Task: estimate the HSE06 result for Al_Zr-Al_Zr in monoclinic ZrO2 in P21/c, no. 14 (charge -1, spin 1/2, about C1 symmetry, nucleus: Zr with 7 O at 2.09 to 2.25 Å, 3.42 Å from the atom with the most spin) (remark: this charge is never the stable one; the isotropic part is numerically unsure by about 3 MHz; the isotropic part lacks core polarization).
Answer: ⁹¹Zr isotropic hyperfine coupling constant 2.56 MHz

Task: estimate the PBEsol result for In-doped tetragonal (P42/nmc) HfO2 with In on 6.25% of cation sites and compensating vacancies on 1.56% of O sites (in-plane cell vectors of the polar phase's (001) plane scaled by 0% biaxial strain, own orientation of lowest energy, one special quasi-random Hf30In2O63 cell) (remark: the same calculation in r2SCAN+rVV10 missed its lab check; the tetragonal cell is distorted, and is tetragonal only on average).
Answer: energy above the polar Pca2_1 film 47.7 meV per formula unit